DFT results

formula	symmetry	case	theory	remark	result
BInPSb	R3m, rhombohedral	-	optB88-vdW	-	calculated electronic band gap 0.5 eV
macedonite (O3PbTi)	-	(001)-plane biaxial strain: -1%	PBEsol	doubtful	average electron effective mass 0.88 m_0